Relaxed structures from a DFT study of an ordered monolayer of the phosphonic acid C6H2F5O3P (R-PO(OH)2 → RPO3H* + ½ H2, R = pentafluorophenyl) on bare W(110)

They can include metastable forms, forms that only their symmetry keeps from distorting, and reference structures, such as a clean host or a free molecule. Many lattices were held, and may come from another functional. Learned potentials proposed many of the starting structures, and made any amorphous part.

A slab (12 C, 10 F, 2 H, 6 O, 2 P and 28 W atoms), relaxed in rev-vdW-DF2 with the first 14 atoms held:
60
Lattice="-9.1259 2.5812 0 -0.9126 -5.1624 0 0 0 36" pbc="T T F"
W -2.738 -3.872 1
W -9.126 -1.291 1
W -6.388 -1.291 1
W -3.65 -1.291 1
W -0.913 -1.291 1
W -7.301 1.291 1
W -4.563 1.291 1
W -7.301 -2.581 3.235
W -4.563 -2.581 3.235
W -1.825 -2.581 3.235
W -8.213 0 3.235
W -5.476 0 3.235
W -2.738 0 3.235
W 0 0 3.235
W -2.738 -3.875 5.503
W -9.139 -1.28 5.485
W -6.388 -1.291 5.475
W -3.647 -1.295 5.486
W -0.912 -1.287 5.497
W -7.305 1.297 5.478
W -4.546 1.28 5.482
W -7.305 -2.576 7.583
W -10.007 -2.556 7.744
W -4.596 -2.611 7.727
W -1.847 -2.568 7.677
W -8.208 0.008 7.706
W -5.478 -0.01 7.653
W -2.721 -0.023 7.721
O -4.86 -2.834 9.912
O -8.234 -0.153 9.888
O -5.389 0.118 9.915
O -1.715 -2.578 10.014
O -9.809 -2.275 9.951
O -2.873 -0.034 9.95
H -1.832 -1.628 10.301
H -6.27 0.292 10.336
P -9.497 -0.853 10.387
P -4.008 0.885 10.38
F -6.176 -2.144 12.217
C -9.403 -0.775 12.196
C -4.191 0.869 12.181
F -7.668 0.907 12.259
F -3.292 -1.349 12.377
F -1.061 0.139 12.407
C -5.691 -3.225 12.875
C -8.545 0.09 12.895
C -1.124 -4.144 12.987
C -3.807 -0.236 12.954
C -5.835 -3.227 14.258
C -3.931 -0.256 14.339
C -8.548 0.173 14.285
C -1.142 -4.08 14.376
F -6.408 -2.176 14.883
F -7.71 1.024 14.917
F -3.515 -1.33 15.043
C -9.414 -0.619 15.035
C -4.488 0.838 15
F -1.058 0.287 15.088
F -4.624 0.827 16.332
F -9.415 -0.543 16.371

A slab (12 C, 10 F, 2 H, 6 O, 2 P and 28 W atoms), relaxed in rev-vdW-DF2 with the first 14 atoms held:
60
Lattice="4.563 10.3248 0 -3.6504 2.5812 0 0 0 36" pbc="T T F"
W -1.825 1.291 1
W -2.738 3.872 1
W 0 3.872 1
W -0.913 6.453 1
W 1.825 6.453 1
W 0.913 9.034 1
W 3.65 9.034 1
W 0 0 3.235
W -0.913 2.581 3.235
W -1.825 5.162 3.235
W 0.913 5.162 3.235
W 0 7.744 3.235
W 2.738 7.744 3.235
W 1.825 10.325 3.235
W -1.823 1.294 5.494
W -2.735 3.872 5.453
W -0.002 3.871 5.487
W -0.912 6.455 5.5
W 1.824 6.454 5.494
W 0.912 9.035 5.48
W 3.653 9.036 5.499
W -0.911 2.584 7.609
W -3.63 2.599 7.744
W -1.839 5.146 7.686
W 0.9 5.153 7.693
W -0.002 7.733 7.728
W 2.743 7.753 7.671
W 1.811 10.318 7.682
O 0.913 5.029 9.921
O -0.161 7.651 9.897
O 1.823 10.185 9.905
O 4.4 10.243 9.873
O -1.563 5.415 10.064
O 3.01 7.999 10.074
H -0.646 4.984 10.179
H 0.277 10.137 10.175
P -1.432 6.998 10.411
P 3.135 9.578 10.392
F -1.764 1.759 11.931
C -1.397 7.048 12.221
C 3.217 9.751 12.19
F 0.973 7.382 12.329
F -0.102 4.063 12.359
F 0.086 10.042 12.644
C 3.046 11.029 12.738
C -0.222 7.269 12.949
C 1.081 4.309 12.974
C 3.485 8.718 13.088
C 3.09 11.257 14.109
C -0.215 7.37 14.337
C 1.06 4.424 14.361
C 3.54 8.919 14.464
F -1.687 2.168 14.606
F -0.097 4.328 15.046
F 0.945 7.57 14.999
C 3.335 10.196 14.981
C -1.403 7.25 15.051
F 0.161 10.471 15.294
F 3.378 10.406 16.303
F -1.409 7.359 16.385

A slab (12 C, 10 F, 2 H, 6 O, 2 P and 28 W atoms), relaxed in rev-vdW-DF2 with the first 14 atoms held:
60
Lattice="4.563 10.3248 0 -3.6504 2.5812 0 0 0 36" pbc="T T F"
W -1.825 1.291 1
W -2.738 3.872 1
W 0 3.872 1
W -0.913 6.453 1
W 1.825 6.453 1
W 0.913 9.034 1
W 3.65 9.034 1
W 0 0 3.235
W -0.913 2.581 3.235
W -1.825 5.162 3.235
W 0.913 5.162 3.235
W 0 7.744 3.235
W 2.738 7.744 3.235
W 1.825 10.325 3.235
W -2.744 3.871 5.484
W -0.003 3.874 5.501
W -0.913 6.455 5.492
W 1.831 6.452 5.459
W 0.92 9.038 5.505
W 3.652 9.034 5.505
W 2.733 11.616 5.468
W -3.639 2.584 7.615
W 0.002 7.741 7.612
W -0.926 2.577 7.682
W -1.852 5.163 7.694
W 0.919 5.171 7.73
W 2.728 7.704 7.713
W 1.847 10.347 7.774
O -1.837 5.109 9.884
O 0.745 5.144 9.881
O 2.685 7.706 9.9
O 1.983 10.17 9.892
H 0.27 2.529 10.245
O -0.656 2.946 10.172
P -0.533 4.538 10.432
H -0.299 9.043 10.498
P 1.862 8.813 10.575
O 0.382 8.306 10.716
F 0.956 12.267 11.249
C -0.541 4.786 12.225
C 2.56 8.977 12.244
F 1.798 5.294 12.348
C 3.914 9.336 12.349
F 0.761 1.759 12.359
C -1.721 4.655 12.969
C 0.604 5.138 12.953
C 1.896 8.698 13.444
F 0.582 8.374 13.461
F -2.301 1.862 13.625
C 0.938 11.917 13.565
C -1.774 4.845 14.345
C 0.578 5.334 14.333
C 2.536 8.747 14.682
C 3.895 9.05 14.74
F 0.71 2.111 15.009
C -0.614 5.189 15.038
F 1.711 5.654 14.991
F 1.851 8.499 15.813
F 0.887 11.651 15.918
F -0.647 5.372 16.364

A slab (12 C, 10 F, 2 H, 6 O, 2 P and 32 W atoms), relaxed in rev-vdW-DF2 with the first 16 atoms held:
64
Lattice="-0.9126 10.3248 0 -5.4756 0 0 0 0 36" pbc="T T F"
W -4.563 1.291 1
W -1.825 1.291 1
W -5.476 3.872 1
W -2.738 3.872 1
W -3.65 6.453 1
W -0.913 6.453 1
W -4.563 9.034 1
W -1.825 9.034 1
W -2.738 0 3.235
W 0 0 3.235
W -3.65 2.581 3.235
W -0.913 2.581 3.235
W -4.563 5.162 3.235
W -1.825 5.162 3.235
W -5.476 7.744 3.235
W -2.738 7.744 3.235
W -4.562 1.289 5.499
W -1.816 1.286 5.468
W -5.483 3.879 5.493
W -2.742 3.869 5.499
W -0.901 6.441 5.478
W -3.651 6.458 5.483
W -4.574 9.04 5.488
W -1.824 9.039 5.499
W -3.631 2.556 7.602
W -2.731 7.745 7.594
W -0.031 0.026 7.672
W -0.91 2.596 7.742
W -4.572 5.143 7.734
W -1.85 5.194 7.668
W -5.454 7.73 7.723
W -3.663 10.308 7.744
O -0.777 2.789 9.918
O -4.7 4.927 9.942
O -5.353 7.892 9.885
O -1.761 5.18 10.007
O -3.803 10.044 9.959
O -6.313 10.285 10.046
H -2.669 4.892 10.296
H -1.754 10.023 10.329
P -0.492 4.206 10.39
P -5.057 9.293 10.397
F -2.569 2.949 12.116
F -1.574 7.857 12.115
C -0.522 4.179 12.197
C -5.03 9.139 12.2
F -2.102 0.089 12.53
F -4.011 5.506 12.51
C -1.566 3.501 12.844
C -6.018 8.369 12.833
C -5.049 4.8 13.021
C -4.026 9.662 13.027
C -1.652 3.403 14.227
C -6.007 8.108 14.198
C -5.122 4.726 14.41
C -3.996 9.42 14.399
F -2.676 2.738 14.804
F -1.501 7.354 14.759
C -0.684 4.021 15.019
C -4.984 8.634 14.989
F -4.192 5.343 15.171
F -3.001 9.929 15.155
F -4.957 8.39 16.306
F -0.757 3.947 16.355

A slab (12 C, 10 F, 2 H, 6 O, 2 P and 32 W atoms), relaxed in rev-vdW-DF2 with the first 16 atoms held:
64
Lattice="6.3882 5.1624 0 -4.563 5.1624 0 0 0 36" pbc="T T F"
W 0.913 1.291 1
W -2.738 3.872 1
W 0 3.872 1
W 2.738 3.872 1
W -0.913 6.453 1
W 1.825 6.453 1
W 4.563 6.453 1
W 0.913 9.034 1
W 0 0 3.235
W -0.913 2.581 3.235
W 1.825 2.581 3.235
W -1.825 5.162 3.235
W 0.913 5.162 3.235
W 3.65 5.162 3.235
W 0 7.744 3.235
W 2.738 7.744 3.235
W 0.918 1.285 5.49
W -2.729 3.864 5.491
W 0 3.872 5.496
W 2.747 3.864 5.491
W 1.831 6.448 5.491
W -0.925 6.463 5.483
W 4.55 6.463 5.483
W 0.912 9.034 5.498
W -0.007 0.008 7.598
W 0.905 5.171 7.598
W -0.891 2.558 7.668
W 1.838 2.599 7.732
W -1.838 5.168 7.729
W 3.638 5.167 7.73
W 0.022 7.72 7.672
W 2.751 7.762 7.735
O 1.96 2.856 9.941
O -1.942 4.996 9.895
O 3.518 4.992 9.9
O 2.889 8.014 9.946
O -0.975 2.606 10.04
O -0.082 7.762 10.044
H -0.061 2.906 10.297
H 0.829 8.052 10.319
P -2.24 3.588 10.39
P 3.218 3.588 10.4
F -0.125 4.787 12.108
C -2.254 3.705 12.196
C 3.188 3.675 12.207
F 5.029 5.209 12.2
F 1.397 2.087 12.472
F 2.023 7.756 12.517
C -1.194 4.365 12.833
C 4.076 4.529 12.882
C 2.292 2.951 13.008
C 3.094 8.419 13.019
C -1.17 4.601 14.202
C 4.049 4.698 14.261
C 2.259 3.092 14.393
C 3.098 8.633 14.396
F -0.133 5.255 14.769
F 4.914 5.542 14.863
C 3.132 3.976 15.025
C -2.229 4.152 14.992
F 1.37 2.386 15.126
F 2.077 8.183 15.156
F -2.22 4.368 16.314
F 3.096 4.125 16.356

A slab (12 C, 10 F, 2 H, 6 O, 2 P and 32 W atoms), relaxed in rev-vdW-DF2 with the first 16 atoms held:
64
Lattice="1.8252 10.3248 0 -5.4756 0 0 0 0 36" pbc="T T F"
W -4.563 1.291 1
W -1.825 1.291 1
W -2.738 3.872 1
W 0 3.872 1
W -3.65 6.453 1
W -0.913 6.453 1
W -1.825 9.034 1
W 0.913 9.034 1
W -2.738 0 3.235
W 0 0 3.235
W -3.65 2.581 3.235
W -0.913 2.581 3.235
W -1.825 5.162 3.235
W 0.913 5.162 3.235
W -2.738 7.744 3.235
W 0 7.744 3.235
W -4.563 1.293 5.491
W -1.816 1.283 5.465
W -2.738 3.872 5.495
W -0.009 3.878 5.485
W -3.641 6.446 5.468
W -0.912 6.455 5.494
W -1.836 9.039 5.485
W 0.911 9.033 5.495
W -3.634 2.573 7.6
W 0.013 7.734 7.604
W -0.017 0.025 7.67
W -0.907 2.591 7.732
W 0.906 5.149 7.724
W -1.846 5.186 7.679
W -2.734 7.753 7.736
W -0.918 10.311 7.722
O -0.766 2.762 9.895
O 0.777 4.916 9.949
O -2.596 7.93 9.916
O -1.04 10.083 9.941
O -5.383 0.004 10.018
O -1.74 5.15 10.022
H -2.655 4.895 10.32
H 0.999 10.082 10.31
P -0.477 4.17 10.394
P -2.307 9.348 10.383
F -0.254 7.959 11.975
F -2.483 2.772 12.126
C -0.471 4.065 12.201
C -2.217 9.299 12.196
F -3.955 5.381 12.517
F -0.525 0.297 12.627
C -1.469 3.318 12.844
C -1.151 8.596 12.77
C 0.509 4.638 13.025
C -3.086 9.943 13.079
C -0.947 8.54 14.144
C -1.488 3.119 14.219
C 0.505 4.462 14.407
C -2.899 9.917 14.459
F 0.098 7.852 14.653
F -2.463 2.38 14.79
C -0.489 3.69 15.009
C -1.824 9.211 14.998
F -4.002 5.017 15.164
F -0.113 0.233 15.274
F -0.489 3.506 16.336
F -1.634 9.175 16.324

A slab (12 C, 10 F, 2 H, 6 O, 2 P and 32 W atoms), relaxed in rev-vdW-DF2 with the first 16 atoms held:
64
Lattice="-10.9511 0 0 -0.9126 -5.1624 0 0 0 36" pbc="T T F"
W -10.951 -3.872 1
W -8.213 -3.872 1
W -5.476 -3.872 1
W -2.738 -3.872 1
W -9.126 -1.291 1
W -6.388 -1.291 1
W -3.65 -1.291 1
W -0.913 -1.291 1
W -10.039 -2.581 3.235
W -7.301 -2.581 3.235
W -4.563 -2.581 3.235
W -1.825 -2.581 3.235
W -8.213 0 3.235
W -5.476 0 3.235
W -2.738 0 3.235
W 0 0 3.235
W -10.954 -3.867 5.487
W -8.202 -3.876 5.489
W -5.474 -3.879 5.501
W -2.734 -3.879 5.492
W -9.121 -1.295 5.483
W -6.396 -1.281 5.489
W -3.649 -1.299 5.49
W -0.93 -1.278 5.48
W -10.044 -2.567 7.59
W -4.569 -2.58 7.611
W -9.126 -5.141 7.711
W -7.308 -2.581 7.733
W -1.84 -2.571 7.733
W -10.924 -0.018 7.653
W -5.45 -0.031 7.689
W -3.644 -5.141 7.775
O -3.393 -4.928 9.907
O -9.17 -4.765 9.948
O -7.406 -2.789 9.937
O -1.881 -2.759 9.881
O -11.838 -5.132 10.007
O -5.728 -0.031 10.108
H -10.902 -4.838 10.238
H -5.996 -0.985 10.191
P -7.856 -4.151 10.44
P -2.158 -4.176 10.373
F -11.124 -2.807 12.134
C -7.904 -4.054 12.244
C -2.207 -4.065 12.176
F -6.016 -2.565 12.279
F -8.835 -0.42 12.475
F -3.31 -0.185 12.454
C -1.217 -3.32 12.835
C -6.986 -3.247 12.938
C -8.831 -4.753 13.032
C -3.224 -4.605 12.976
C -1.24 -3.09 14.205
C -7.009 -3.108 14.321
C -8.869 -4.634 14.419
C -3.263 -4.392 14.354
F -11.219 -2.361 14.796
F -6.117 -2.307 14.94
C -2.274 -3.628 14.972
F -4.262 -4.921 15.093
C -7.959 -3.802 15.07
F -8.875 -0.155 15.133
F -2.308 -3.419 16.296
F -7.994 -3.675 16.403

A slab (6 C, 5 F, 1 H, 3 O, 1 P and 20 W atoms), relaxed in rev-vdW-DF2 with the first 10 atoms held:
36
Lattice="2.7378 7.7436 0 -3.6504 2.5812 0 0 0 36" pbc="T T F"
W -1.825 1.291 1
W -2.738 3.872 1
W 0 3.872 1
W -0.913 6.453 1
W 1.825 6.453 1
W 0 0 3.235
W -0.913 2.581 3.235
W -1.825 5.162 3.235
W 0.913 5.162 3.235
W 0 7.744 3.235
W -2.74 3.875 5.492
W 0 3.874 5.514
W -0.911 6.454 5.505
W 1.827 6.453 5.472
W 0.911 9.033 5.477
W 2.722 7.729 7.622
W 0.011 7.762 7.628
W -0.927 2.562 7.7
W -1.841 5.153 7.689
W 0.93 5.176 7.758
O -1.827 5.029 9.916
O 0.749 5.066 9.902
O -0.65 2.838 10.079
H 0.272 2.414 10.188
P -0.523 4.422 10.419
C -0.501 4.498 12.224
F -2.821 3.917 12.3
F -1.81 7.6 12.389
C -1.676 4.248 12.947
C 0.644 4.809 12.974
C -1.737 4.337 14.333
C 0.608 4.889 14.366
F -2.897 4.12 14.985
C -0.585 4.663 15.049
F 1.732 5.169 15.058
F -0.625 4.746 16.386

A slab (6 C, 5 F, 1 H, 3 O, 1 P and 20 W atoms), relaxed in rev-vdW-DF2 with the first 10 atoms held:
36
Lattice="-6.3882 2.5812 0 -0.9126 -5.1624 0 0 0 36" pbc="T T F"
W -2.738 -3.872 1
W -6.388 -1.291 1
W -3.65 -1.291 1
W -0.913 -1.291 1
W -4.563 1.291 1
W -4.563 -2.581 3.235
W -1.825 -2.581 3.235
W -5.476 0 3.235
W -2.738 0 3.235
W 0 0 3.235
W -2.723 -3.887 5.503
W -6.391 -1.281 5.474
W -3.646 -1.296 5.477
W -0.916 -1.284 5.505
W -4.567 1.295 5.487
W -4.585 -2.619 7.618
W -5.484 -0.023 7.645
W -1.797 -2.576 7.689
W -2.806 -0.022 7.68
W -7.254 -2.553 7.766
O -2.336 -1.301 9.526
O -0.091 -0.088 9.908
H -3.59 -4.027 10.527
P -1.389 -0.58 10.533
F -5.526 -0.01 10.636
O -2.2 0.597 11.218
C -6.404 -0.123 11.662
C -1.037 -1.756 11.851
F -5.3 -2.15 12.244
C -6.247 -1.226 12.495
C -1.87 -1.946 12.966
F -2.867 -1.08 13.246
C -0.714 -3.968 13.584
C -1.714 -3.027 13.829
F -6.969 -2.453 14.391
F -2.537 -3.187 14.88

A slab (6 C, 5 F, 1 H, 3 O, 1 P and 20 W atoms), relaxed in rev-vdW-DF2 with the first 10 atoms held:
36
Lattice="-6.3882 2.5812 0 -0.9126 -5.1624 0 0 0 36" pbc="T T F"
W -2.738 -3.872 1
W -6.388 -1.291 1
W -3.65 -1.291 1
W -0.913 -1.291 1
W -4.563 1.291 1
W -4.563 -2.581 3.235
W -1.825 -2.581 3.235
W -5.476 0 3.235
W -2.738 0 3.235
W 0 0 3.235
W -2.749 -3.856 5.494
W -6.383 -1.3 5.484
W -3.645 -1.296 5.498
W -0.923 -1.28 5.486
W -4.553 1.277 5.48
W -5.485 0.019 7.619
W -6.384 2.575 7.622
W -1.79 -2.606 7.682
W -2.744 0.002 7.732
W -4.579 -2.559 7.751
O -4.508 -2.228 9.908
O -2.781 -0.22 9.916
O -1.99 -2.612 10.114
H -2.256 -3.563 10.222
P -3.232 -1.584 10.424
C -3.317 -1.475 12.227
F -1.516 0.117 12.296
F -5.067 -3.112 12.43
C -2.452 -0.625 12.937
C -4.223 -2.223 12.997
C -2.498 -0.498 14.321
C -4.284 -2.112 14.385
F -1.657 0.342 14.958
F -5.161 -2.857 15.088
C -3.422 -1.243 15.052
F -3.473 -1.133 16.386
